Relaxed structures from a DFT study of Ge on Si's site near the interface of HfO2/SiO2 on Si(001)

They can include metastable forms and reference structures, such as a clean host or a free molecule. Learned potentials proposed many of the starting structures, and made any amorphous part.

A periodic cell (GeH4Hf33O130Si121, charge -1, net moment 1 μB), relaxed in HSE06:
289
Lattice="10.8885 0 0 0 10.8885 0 1.0762 -0.3654 37.9438" pbc="T T T"
O 2.896 2.727 0.196
O 8.353 8.118 0.231
Si 9.503 9.263 0.248
Si 4.072 3.853 0.29
Si 1.635 1.73 0.449
Si 2.04 7.047 0.353
Si 4.139 9.389 0.414
Si 7.235 6.976 0.502
Si 7.548 1.803 0.574
Si 9.22 3.582 0.623
Si 0.289 8.155 1.531
Si 2.877 0.056 1.624
Si 8.537 0.026 1.704
Si 5.72 2.796 1.66
Si 3.072 5.475 1.71
Si 5.674 8.209 1.743
Si 8.351 5.396 1.803
Si 0.144 2.778 1.869
Si 4.321 1.392 2.977
Si 9.833 6.81 2.99
Si 1.572 9.539 2.994
Si 7.083 9.59 3.037
Si 1.609 4.178 3.068
Si 4.384 6.817 3.121
Si 9.825 1.304 3.193
Si 6.97 4.12 3.161
Si 5.686 0.049 4.375
Si 8.398 2.725 4.432
Si 2.98 2.761 4.369
Si 0.266 5.514 4.433
Si 2.962 8.209 4.377
Si 8.456 8.188 4.358
Si 0.309 -0.035 4.486
Si 5.693 5.491 4.529
Si 4.339 9.567 5.748
Si 1.658 1.395 5.777
Si 7.032 1.388 5.775
Si 4.301 4.107 5.795
Si 9.785 4.114 5.761
Si 1.62 6.872 5.772
Si 7.11 6.862 5.793
Si 9.787 9.52 5.786
Si 3.011 0.048 7.143
Si 8.421 0.029 7.098
Si 0.27 2.757 7.116
Si 5.692 2.761 7.127
Si 2.966 5.506 7.122
Si 8.45 5.478 7.148
Si 5.719 8.224 7.122
Si 0.265 8.19 7.152
Si 4.368 1.415 8.51
Si 9.774 1.394 8.462
Si 7.058 4.114 8.483
Si 1.615 4.151 8.472
Si 4.352 6.848 8.476
Si 9.805 6.838 8.519
Si 1.633 9.563 8.484
Si 7.087 9.584 8.484
Si 11.125 0.02 9.809
Si 5.761 0.069 9.847
Si 8.411 2.745 9.839
Si 3.01 2.83 9.816
Si 5.711 5.487 9.837
Si 3.018 8.223 9.846
Si 8.436 8.219 9.849
Si 11.158 5.477 9.869
Si 1.616 1.433 11.055
Si 9.746 4.124 11.186
Si 4.375 4.154 11.245
Si 1.649 6.857 11.196
Si 7.061 6.86 11.187
Si 4.428 9.587 11.18
Si 9.778 9.576 11.239
Si 7.088 1.402 11.273
Si 3.046 0.158 12.368
Si 11.119 2.701 12.433
Si 5.739 2.794 12.63
Si 8.402 5.514 12.551
Si 3.032 5.561 12.586
Si 5.773 8.23 12.596
Si 11.177 8.211 12.553
Si 8.409 0.003 12.665
Si 1.599 4.089 13.703
Si 1.748 9.662 13.681
Si 4.346 1.392 13.911
Si 9.827 1.374 13.927
Si 9.801 6.852 13.914
Si 7.061 4.194 14.003
Si 4.344 6.975 14
Si 7.111 9.513 14.12
Si 0.628 0.22 15.104
Si 2.68 2.575 15.082
Si 10.989 5.211 15.061
Si 3.422 8.874 15.11
Si 8.741 3.024 15.181
Si 5.219 10.477 15.157
Si 5.903 5.834 15.318
Si 8.33 7.876 15.468
O 1.629 1.423 15.555
O 9.887 4.114 15.63
O 7.123 6.823 15.764
H 0.875 5.823 16.159
O 3.04 3.378 16.441
O 8.109 2.323 16.506
O 11.294 10.247 16.476
H 5.462 -0.022 16.574
O 2.735 8.838 16.61
O 5.112 5.493 16.698
O 9.04 8.112 16.932
Si 1.435 9.392 17.418
O 0.626 8.093 17.9
Si 7.85 2.841 18.027
Si 2.603 3.445 18.004
O 6.575 3.828 17.971
O 10.071 5.908 17.998
Si 10.014 7.521 18.115
O 1.109 4.081 18.174
Si 5.329 4.834 18.16
O 9.28 3.463 18.493
O 2.578 1.953 18.587
O 3.879 4.251 18.643
Si 10.511 4.521 18.733
O 1.943 10.29 18.651
O 7.323 1.629 18.92
O 5.841 5.891 19.275
Si 1.955 0.786 19.505
O 9.573 7.972 19.615
O 6.408 10.194 19.815
O 11.304 1.175 19.861
Si 7.319 0.616 20.177
O 8.904 0.259 20.343
O 10.62 4.752 20.309
O 2.824 0.632 20.832
Si 6.4 5.632 20.789
O 7.753 4.79 20.918
Si 10.177 0.977 20.989
Ge 10.294 7.436 21.208
Hf 5.654 9.095 21.242
O 6.618 7.17 21.376
O 3.86 8.22 21.402
O 6.771 1.236 21.549
O 5.217 4.818 21.545
O 2.79 5.853 21.634
O 9.844 2.373 21.797
O 1.181 8.006 21.791
Hf 9.489 4.407 21.912
Si 2.684 7.39 22.13
O 3.003 3.248 22.169
Si 3.763 4.659 22.183
O 10.706 0.171 22.278
O 9.606 8.621 22.36
O 7.112 9.518 22.58
O 4.777 10.437 22.57
Hf 3.117 1.052 22.73
O 9.142 6.259 22.737
O 11.25 4.778 23.084
Hf 7.673 7.673 23.199
O 2.297 10.025 23.3
Hf 11.277 9.399 23.374
Hf 6.504 0.588 23.453
O 1.441 1.889 23.455
O 4.863 1.901 23.672
O 3.762 4.877 23.821
O 2.933 7.51 23.77
O 8.254 1.552 23.936
Hf 10.281 1.729 23.868
O 9.141 3.929 24.021
O 6.768 5.017 24.001
O 5.64 7.616 23.959
Hf 1.825 3.845 24.12
Hf 4.159 9.231 24.194
O 11.248 7.753 24.631
Hf 10.198 5.904 24.659
O 10.589 -0.134 24.782
O 8.544 7.508 24.941
Hf 7.448 3.385 24.984
Hf 5.244 5.845 24.976
O 5.973 10.049 24.957
O 3.534 0.272 25.114
O 11.09 2.968 25.287
O 1.205 5.445 25.4
O 6.529 1.527 25.571
Hf 4.5 2.109 25.704
O 2.705 2.974 25.816
Hf 2.01 7.24 25.917
O 5.525 3.923 25.961
O 3.546 8.702 26.048
O 3.675 6.018 26.383
O 6.59 6.285 26.495
O 9.638 5.938 26.593
O 8.535 9.763 26.564
Hf 10.436 10.443 26.82
Hf 6.723 10.627 26.755
O 7.906 3.662 26.918
Hf 8.196 7.559 26.911
O 1.151 9.091 26.852
O 1.411 0.744 26.973
Hf 2.939 10.415 26.951
O 9.886 1.462 27.072
Hf 0.912 2.681 27.138
O 4.65 0.791 27.376
O 6.441 8.798 27.628
Hf 6.467 4.824 27.926
O 1.821 6.836 27.994
O 9.902 7.87 28.067
O 7.212 1.077 28.232
O 10.354 3.871 28.215
O 2.232 3.747 28.274
Hf 8.819 2.469 28.395
Hf 3.315 5.471 28.382
O 4.869 3.598 28.519
O 7.985 6.068 28.636
Hf 9.924 5.806 28.734
O 5.123 6.358 28.858
O 2.727 9.601 28.883
O 10.566 10.293 28.9
Hf 11.668 8.467 28.956
Hf 5.545 1.792 29.237
O 0.898 1.859 29.435
Hf 5.687 8.286 29.421
O 7.261 3.418 29.452
O 5.316 10.433 29.714
O 3.665 1.445 29.931
O 11.041 6.903 30.122
Hf 2.36 2.982 30.171
O 9.229 1.824 30.296
O 2.825 5.118 30.317
O 7.314 8.188 30.396
Hf 10.864 0.468 30.599
Hf 3.5 10.304 30.55
O 9.536 4.578 30.797
O 4.352 8.439 30.944
O 0.925 9.324 30.877
O 5.85 2.407 31.28
Hf 7.914 3.197 31.409
O 1.912 0.782 31.668
O 1.088 3.659 31.683
Si 7.697 8.392 31.945
O 3.547 3.408 32.015
Si 10.597 4.448 31.991
O 7.071 4.884 32.122
Hf 11.153 7.827 32.114
O 9.162 7.84 32.187
O 9.879 0.065 32.315
O 2.39 7.201 32.29
O 7.46 9.935 32.348
Hf 2.522 5.18 32.417
Si 4.816 2.577 32.526
O 11.24 5.784 32.614
O 7.831 1.693 32.693
O 6.514 7.568 32.792
O 3.229 9.823 32.766
Si 8.412 0.223 32.956
Si 2.722 0.446 33.045
O 4.202 1.141 32.966
O 4.738 5.936 32.965
Hf 4.059 7.935 32.982
O 9.823 3.552 33.133
Si 6.384 5.917 33.115
O 5.416 3.295 33.867
O 11.191 8.668 33.927
O 1.913 0.751 34.378
O 2.441 5.188 34.402
O 7.191 5.818 34.537
O 8.263 0.037 34.585
Si 10.009 3.414 34.777
O 3.42 7.602 34.848
O 11.528 2.866 35.159
O 8.824 2.476 35.31
O 9.631 4.88 35.337
O 9.269 7.434 35.27
O 3.495 2.511 35.393
Si 5.117 2.774 35.389
Si 2.448 6.427 35.428
Si 10.769 8.102 35.357
O 6.216 1.563 35.545
Si 1.968 1.928 35.492
Si 8.488 6.036 35.494
Si 7.825 1.225 35.58
O 11.833 6.952 35.75
O 5.453 3.784 36.633
O 10.825 9.195 36.599
O 2.887 5.88 36.907
O 1.892 1.24 36.962
O 7.873 5.998 37.001
O 8.153 0.778 37.094
H 5.86 9.599 37.15
H 10.789 3.654 37.248
O 4.135 7.89 37.892

A periodic cell (GeH4Hf33O130Si121, charge -1, net moment 1 μB), relaxed in HSE06:
289
Lattice="10.8885 0 0 0 10.8885 0 1.0762 -0.3654 37.9438" pbc="T T T"
O 2.874 2.72 0.189
O 8.331 8.11 0.234
Si 4.05 3.846 0.292
Si 9.48 9.256 0.258
Si 1.613 1.722 0.438
Si 2.019 7.042 0.36
Si 4.118 9.383 0.421
Si 7.213 6.968 0.503
Si 7.524 1.792 0.576
Si 9.194 3.569 0.623
Si 0.263 8.142 1.536
Si 2.849 0.047 1.624
Si 8.508 0.014 1.709
Si 5.693 2.781 1.66
Si 3.045 5.463 1.712
Si 5.649 8.195 1.745
Si 8.323 5.382 1.802
Si 0.118 2.761 1.863
Si 4.292 1.378 2.977
Si 9.805 6.794 2.99
Si 1.546 9.526 2.995
Si 7.054 9.575 3.04
Si 1.58 4.162 3.065
Si 4.357 6.802 3.123
Si 9.799 1.29 3.193
Si 6.943 4.104 3.161
Si 5.653 0.03 4.376
Si 2.948 2.743 4.368
Si 8.368 2.707 4.432
Si 0.234 5.493 4.431
Si 2.931 8.191 4.378
Si 8.425 8.168 4.357
Si 5.662 5.471 4.529
Si 0.277 10.836 4.487
Si 4.306 9.547 5.75
Si 1.627 1.376 5.775
Si 7 1.367 5.773
Si 4.269 4.086 5.793
Si 9.754 4.095 5.761
Si 7.079 6.842 5.791
Si 1.587 6.85 5.771
Si 9.754 9.5 5.784
Si 2.975 0.026 7.143
Si 8.385 0.003 7.097
Si 0.235 2.734 7.115
Si 5.656 2.737 7.124
Si 2.93 5.481 7.12
Si 8.415 5.455 7.146
Si 0.228 8.165 7.149
Si 5.685 8.199 7.121
Si 4.333 1.389 8.508
Si 9.738 1.368 8.457
Si 1.581 4.124 8.472
Si 7.021 4.09 8.478
Si 4.316 6.82 8.473
Si 9.766 6.814 8.518
Si 1.594 9.538 8.479
Si 7.05 9.557 8.485
Si 5.719 0.039 9.845
Si 11.083 -0.009 9.806
Si 8.37 2.715 9.83
Si 2.973 2.799 9.817
Si 5.671 5.457 9.835
Si 2.977 8.196 9.836
Si 11.119 5.451 9.864
Si 8.393 8.189 9.853
Si 1.579 1.397 11.053
Si 4.339 4.12 11.246
Si 9.706 4.091 11.173
Si 1.61 6.832 11.188
Si 7.014 6.827 11.19
Si 9.734 9.55 11.238
Si 4.38 9.555 11.175
Si 7.049 1.372 11.267
Si 2.999 0.117 12.374
Si 11.076 2.666 12.419
Si 8.361 5.471 12.542
Si 11.138 8.186 12.545
Si 5.699 2.75 12.632
Si 2.989 5.532 12.576
Si 5.713 8.197 12.594
Si 8.36 -0.025 12.664
Si 1.554 4.057 13.68
Si 1.699 9.63 13.698
Si 4.302 1.347 13.915
Si 9.791 1.341 13.918
Si 9.76 6.819 13.888
Si 7.029 4.146 14.001
Si 4.285 6.941 14.005
Si 7.043 9.487 14.111
Si 10.958 5.189 15.041
Si 0.586 0.201 15.117
Si 2.641 2.553 15.064
Si 8.723 2.988 15.183
Si 3.337 8.817 15.152
Si 5.148 10.426 15.181
Si 5.864 5.791 15.289
Si 8.278 7.847 15.417
O 1.588 1.409 15.556
O 9.863 4.089 15.616
O 7.081 6.787 15.717
H 0.869 5.805 16.119
O 3.019 3.381 16.403
O 8.138 2.271 16.521
O 11.24 10.248 16.5
H 5.417 -0.056 16.589
O 2.595 8.737 16.631
O 5.106 5.45 16.684
O 8.988 8.085 16.873
Si 1.346 9.38 17.466
O 6.57 3.757 17.935
O 10.096 5.889 17.915
Si 7.875 2.81 18.034
Si 2.613 3.425 17.975
Si 5.339 4.778 18.135
Si 9.878 7.486 18.113
O 11.348 8.181 18.063
O 1.117 4.044 18.174
O 2.655 1.922 18.53
O 9.291 3.467 18.493
O 3.881 4.228 18.622
Si 10.523 4.529 18.706
O 1.946 10.289 18.652
O 7.381 1.621 18.974
O 5.873 5.812 19.256
Si 2.031 0.793 19.49
O 9.21 7.771 19.56
O 11.414 1.277 19.865
O 6.578 10.154 19.854
Si 7.47 0.582 20.204
O 9.068 0.287 20.323
O 10.627 4.815 20.277
O 2.91 0.625 20.811
Si 6.415 5.535 20.767
O 7.787 4.731 20.944
Si 10.304 1.042 20.997
Ge 10.189 7.505 21.113
Hf 5.8 9.088 21.305
O 6.541 7.062 21.381
O 5.275 4.639 21.503
O 6.968 1.152 21.617
O 2.955 5.863 21.646
O 9.925 2.416 21.826
O 4.009 8.269 21.784
Hf 9.557 4.442 21.9
O 1.328 7.937 21.942
O 3.007 3.219 22.131
O 9.822 8.869 22.127
Si 3.827 4.591 22.164
O 10.889 0.272 22.286
Si 2.782 7.341 22.281
O 9.269 6.441 22.471
O 4.905 10.528 22.584
Hf 3.198 1.066 22.714
O 7.149 9.281 22.687
O 11.304 4.807 23.082
Hf 7.457 7.308 23.311
Hf 11.366 9.361 23.274
O 2.401 10.051 23.291
Hf 6.567 0.643 23.523
O 1.542 1.895 23.539
O 4.95 1.959 23.663
O 3.814 4.803 23.808
Hf 10.383 1.641 23.885
O 6.781 5.344 23.913
O 3.001 7.407 23.938
O 8.33 1.778 23.964
O 9.082 4.302 24.034
Hf 1.848 3.855 24.129
O 5.591 7.648 24.128
Hf 4.191 9.259 24.148
Hf 10.276 5.965 24.658
O 11.303 7.816 24.657
O 10.612 -0.165 24.763
O 8.623 7.461 24.894
Hf 7.482 3.522 24.959
Hf 5.123 5.89 25.023
O 5.998 10.108 24.971
O 3.582 0.345 25.11
O 11.074 3.003 25.261
O 1.247 5.474 25.424
O 6.588 1.579 25.578
Hf 4.541 2.142 25.701
O 2.736 3.016 25.849
O 5.581 3.98 25.819
Hf 2.023 7.301 25.941
O 3.564 8.766 26.043
O 3.679 6.04 26.448
O 6.615 6.302 26.481
O 8.558 9.769 26.535
O 9.711 5.987 26.604
Hf 6.749 -0.241 26.766
Hf 10.459 10.456 26.808
O 1.422 0.777 26.939
O 7.925 3.707 26.893
Hf 8.244 7.575 26.873
O 1.179 9.122 26.882
Hf 2.968 10.463 26.94
O 9.906 1.48 27.061
Hf 0.93 2.715 27.127
O 4.69 0.822 27.373
O 6.476 8.813 27.625
Hf 6.505 4.886 27.931
O 1.844 6.869 28.042
O 9.919 7.912 28.075
O 7.243 1.105 28.232
O 10.372 3.899 28.206
O 2.241 3.768 28.303
Hf 8.841 2.497 28.38
O 4.912 3.614 28.412
Hf 3.319 5.491 28.428
O 8.02 6.106 28.626
Hf 9.96 5.841 28.731
O 5.151 6.369 28.874
O 2.735 9.668 28.892
O 10.573 10.327 28.892
Hf 11.68 8.506 28.972
Hf 5.572 1.839 29.209
O 0.899 1.874 29.421
O 7.275 3.449 29.438
Hf 5.718 8.307 29.416
O 5.354 10.458 29.701
O 3.696 1.487 29.914
O 11.051 6.928 30.134
Hf 2.351 2.979 30.192
O 9.236 1.856 30.285
O 2.858 5.111 30.35
O 7.334 8.195 30.402
Hf 3.549 10.344 30.542
Hf 10.865 0.488 30.593
O 9.539 4.605 30.796
O 4.37 8.464 30.933
O 0.897 9.353 30.89
O 5.847 2.46 31.263
Hf 7.919 3.222 31.401
O 1.932 0.82 31.645
O 1.077 3.677 31.691
O 3.526 3.401 32.05
Si 10.589 4.471 31.997
Si 7.699 8.405 31.954
O 7.072 4.908 32.114
Hf 11.15 7.846 32.124
O 9.161 7.851 32.21
O 9.876 0.097 32.31
O 2.389 7.211 32.283
O 7.459 9.951 32.341
Hf 2.517 5.187 32.436
Si 4.822 2.591 32.522
O 11.237 5.801 32.628
O 7.815 1.71 32.676
O 3.22 9.837 32.748
O 6.508 7.586 32.794
Si 8.406 0.245 32.946
O 4.228 1.135 32.938
Si 2.733 0.465 33.026
O 4.734 5.948 32.964
Hf 4.054 7.949 32.972
O 9.807 3.569 33.13
Si 6.38 5.933 33.112
O 5.421 3.302 33.867
O 11.187 8.687 33.938
O 1.916 0.771 34.353
O 2.439 5.199 34.415
O 7.187 5.829 34.533
O 8.257 0.054 34.573
Si 9.999 3.424 34.775
O 3.418 7.615 34.842
O 11.519 2.874 35.148
O 8.813 2.487 35.308
O 9.626 4.889 35.338
O 9.264 7.442 35.275
O 3.489 2.518 35.382
Si 5.112 2.781 35.387
Si 2.447 6.444 35.434
Si 10.761 8.113 35.364
O 6.207 1.568 35.545
Si 1.961 1.937 35.479
Si 8.482 6.044 35.494
Si 7.816 1.233 35.577
O 11.831 6.968 35.754
O 5.44 3.784 36.638
O 10.808 9.199 36.611
O 1.881 1.239 36.944
O 2.878 5.884 36.908
O 7.857 5.997 36.997
O 8.144 0.775 37.087
H 10.759 3.635 37.246
H 5.84 9.592 37.156
O 4.11 7.887 37.9

A periodic cell (GeH4Hf33O130Si121, charge -2), relaxed in HSE06:
289
Lattice="10.8885 0 0 0 10.8885 0 1.0762 -0.3654 37.9438" pbc="T T T"
O 2.884 2.721 0.225
Si 9.492 9.254 0.244
Si 4.064 3.844 0.297
Si 2.025 7.032 0.347
O 8.334 8.118 0.251
Si 4.122 9.381 0.415
Si 1.625 1.719 0.455
Si 7.22 6.968 0.499
Si 7.536 1.791 0.57
Si 9.205 3.571 0.625
Si 0.271 8.138 1.526
Si 2.859 0.043 1.628
Si 8.522 0.014 1.702
Si 5.707 2.78 1.661
Si 3.053 5.464 1.71
Si 5.654 8.196 1.741
Si 8.33 5.383 1.802
Si 0.124 2.763 1.871
Si 4.302 1.379 2.975
Si 9.811 6.798 2.984
Si 1.549 9.523 2.99
Si 7.062 9.579 3.031
Si 1.587 4.167 3.064
Si 4.36 6.807 3.12
Si 9.802 1.291 3.193
Si 6.949 4.107 3.16
Si 8.429 8.171 4.348
Si 5.66 0.031 4.371
Si 2.954 2.745 4.363
Si 8.371 2.71 4.431
Si 0.239 5.498 4.427
Si 2.934 8.194 4.375
Si 5.665 5.475 4.524
Si 0.282 10.836 4.481
Si 4.309 9.552 5.743
Si 1.629 1.38 5.768
Si 7.001 1.372 5.769
Si 4.27 4.091 5.788
Si 9.757 4.1 5.755
Si 7.081 6.847 5.783
Si 1.588 6.856 5.767
Si 9.755 9.503 5.777
Si 2.977 0.031 7.135
Si 8.386 0.007 7.089
Si 0.237 2.739 7.107
Si 5.657 2.741 7.119
Si 2.93 5.486 7.113
Si 8.416 5.461 7.138
Si 0.227 8.171 7.143
Si 5.686 8.204 7.112
Si 9.738 1.374 8.446
Si 4.33 1.397 8.503
Si 1.579 4.131 8.464
Si 7.021 4.097 8.47
Si 4.316 6.827 8.462
Si 9.764 6.821 8.511
Si 1.593 9.546 8.47
Si 7.048 9.564 8.475
Si 5.717 0.045 9.836
Si 11.084 0.002 9.796
Si 8.37 2.721 9.819
Si 2.969 2.807 9.81
Si 5.667 5.462 9.824
Si 2.975 8.202 9.824
Si 8.39 8.197 9.841
Si 11.115 5.456 9.856
Si 1.573 1.41 11.049
Si 4.333 4.13 11.238
Si 9.703 4.094 11.165
Si 1.609 6.838 11.175
Si 7.008 6.835 11.174
Si 4.374 9.564 11.163
Si 9.731 9.562 11.222
Si 7.043 1.385 11.254
Si 2.997 0.13 12.363
Si 11.075 2.679 12.423
Si 8.347 5.472 12.52
Si 11.136 8.196 12.522
Si 8.358 -0.01 12.646
Si 5.692 2.761 12.623
Si 2.983 5.54 12.569
Si 5.702 8.2 12.577
Si 1.556 4.069 13.69
Si 1.689 9.645 13.678
Si 9.754 6.822 13.846
Si 4.293 1.362 13.909
Si 9.774 1.36 13.915
Si 7.009 4.165 13.992
Si 4.274 6.951 13.997
Si 7.034 9.5 14.076
Si 10.949 5.212 15.031
Si 0.572 0.214 15.098
Si 2.64 2.564 15.084
Si 3.333 8.837 15.13
Si 8.701 3.014 15.176
Si 5.149 10.438 15.161
Si 5.841 5.804 15.3
Si 8.267 7.856 15.354
O 1.579 1.415 15.538
O 9.853 4.108 15.584
O 7.069 6.804 15.671
H 0.852 5.845 16.103
O 3.026 3.362 16.432
O 8.098 2.327 16.512
O 11.22 10.249 16.464
H 5.426 -0.054 16.569
O 2.601 8.771 16.606
O 5.099 5.497 16.707
O 9 8.098 16.782
Si 1.335 9.392 17.438
O 10.045 5.884 17.868
Si 7.862 2.861 18.041
Si 2.599 3.452 18.007
O 6.582 3.843 17.961
Si 9.859 7.48 18.04
O 11.349 8.151 17.966
O 1.109 4.099 18.142
Si 5.336 4.847 18.18
O 9.297 3.474 18.483
O 2.582 1.961 18.59
O 3.881 4.254 18.631
O 1.913 10.323 18.608
Si 10.513 4.56 18.713
O 7.347 1.644 18.926
O 5.852 5.904 19.284
Si 1.94 0.799 19.512
O 9.196 7.824 19.464
O 11.294 1.234 19.838
O 6.42 10.232 19.834
Si 7.306 0.662 20.21
O 10.639 4.866 20.261
O 8.906 0.309 20.404
Ge 10.229 8.898 20.555
O 2.794 0.616 20.839
Si 6.447 5.659 20.801
O 7.805 4.832 20.905
Si 10.209 1.057 21.017
Hf 5.674 9.108 21.274
O 6.65 7.2 21.382
O 5.276 4.816 21.546
O 3.911 8.224 21.538
O 6.752 1.314 21.554
O 2.867 5.851 21.69
O 9.888 2.452 21.8
Hf 9.571 4.535 21.901
O 1.245 7.971 21.963
O 3.058 3.239 22.153
Si 3.829 4.642 22.202
Si 2.708 7.374 22.224
O 10.753 0.226 22.286
O 9.559 8.7 22.275
O 7.128 9.591 22.555
O 4.796 10.473 22.585
Hf 3.139 1.05 22.75
O 9.171 6.25 22.849
O 11.312 4.79 23.1
Hf 7.835 7.739 23.128
Hf 11.332 9.332 23.325
O 2.333 10.041 23.358
Hf 6.525 0.617 23.46
O 1.485 1.917 23.48
O 4.883 1.928 23.69
O 3.83 4.833 23.847
O 8.287 1.547 23.926
Hf 10.314 1.764 23.874
O 3.017 7.467 23.88
O 9.197 3.91 24.041
O 6.756 4.948 24.008
O 5.708 7.639 23.954
Hf 1.872 3.867 24.139
Hf 4.219 9.223 24.202
Hf 10.244 5.938 24.648
O 11.279 7.791 24.681
O 10.625 -0.114 24.775
O 8.573 7.607 24.937
Hf 7.507 3.39 24.985
Hf 5.294 5.884 24.96
O 6.014 10.072 24.962
O 3.583 0.303 25.14
O 11.138 2.993 25.305
O 1.255 5.471 25.414
O 6.567 1.547 25.577
Hf 4.539 2.151 25.711
O 2.74 2.997 25.852
Hf 2.069 7.265 25.915
O 5.57 3.946 26.035
O 3.613 8.732 26.077
O 3.73 6.03 26.402
O 6.632 6.31 26.488
O 9.641 5.96 26.578
O 8.571 9.8 26.584
Hf 6.764 -0.235 26.753
Hf 10.488 10.464 26.776
O 7.949 3.676 26.937
Hf 8.222 7.596 26.89
O 1.206 9.117 26.864
Hf 2.986 10.446 26.95
O 1.447 0.767 26.988
O 9.922 1.479 27.077
Hf 0.948 2.701 27.141
O 4.687 0.837 27.399
O 6.472 8.824 27.633
Hf 6.489 4.833 27.907
O 1.865 6.86 28.011
O 9.941 7.889 28.047
O 7.243 1.094 28.245
O 10.384 3.89 28.228
O 2.251 3.778 28.293
Hf 8.85 2.484 28.389
Hf 3.351 5.495 28.38
O 4.882 3.63 28.569
O 8.012 6.077 28.639
Hf 9.944 5.831 28.698
O 5.152 6.386 28.867
Hf 11.699 8.491 28.945
O 2.763 9.622 28.896
O 10.603 10.311 28.897
Hf 5.57 1.812 29.232
Hf 5.715 8.304 29.414
O 0.931 1.876 29.456
O 7.278 3.418 29.459
O 5.343 10.446 29.727
O 3.694 1.459 29.955
O 11.046 6.926 30.122
Hf 2.397 3.003 30.169
O 9.252 1.831 30.305
O 2.854 5.144 30.336
O 7.338 8.199 30.401
Hf 10.886 0.478 30.587
Hf 3.529 10.319 30.555
O 9.547 4.57 30.827
O 0.952 9.334 30.882
O 4.385 8.452 30.961
O 5.875 2.406 31.301
Hf 7.935 3.2 31.397
O 1.939 0.781 31.683
O 1.116 3.668 31.69
Si 7.714 8.404 31.948
O 3.571 3.42 32.028
Si 10.621 4.448 32.003
O 7.088 4.886 32.13
Hf 11.166 7.832 32.091
O 9.176 7.852 32.206
O 9.903 0.064 32.316
O 2.404 7.217 32.302
Hf 2.54 5.193 32.403
O 7.474 9.946 32.356
Si 4.837 2.587 32.533
O 11.259 5.792 32.617
O 7.864 1.708 32.714
O 6.536 7.576 32.8
O 3.263 9.832 32.795
Si 8.439 0.231 32.951
O 4.219 1.161 33.003
O 4.756 5.944 32.973
Hf 4.078 7.944 32.977
Si 2.745 0.452 33.055
Si 6.4 5.924 33.11
O 9.868 3.553 33.163
O 5.429 3.308 33.883
O 11.207 8.666 33.928
O 1.925 0.755 34.387
O 2.453 5.185 34.404
O 7.204 5.819 34.54
O 8.289 0.039 34.587
Si 10.031 3.417 34.795
O 3.443 7.602 34.862
O 11.546 2.871 35.198
O 8.849 2.477 35.34
O 9.283 7.431 35.286
Si 10.784 8.097 35.349
O 3.51 2.505 35.425
Si 5.13 2.774 35.391
O 9.643 4.878 35.366
Si 2.464 6.427 35.419
Si 1.982 1.925 35.5
Si 8.498 6.034 35.493
Si 7.842 1.225 35.573
O 6.233 1.567 35.553
O 11.852 6.958 35.766
O 10.822 9.188 36.604
O 5.457 3.774 36.651
O 2.891 5.864 36.906
O 1.895 1.225 36.97
O 7.866 5.997 37.001
O 8.151 0.764 37.094
H 5.843 9.592 37.153
H 10.786 3.65 37.259
O 4.114 7.884 37.905
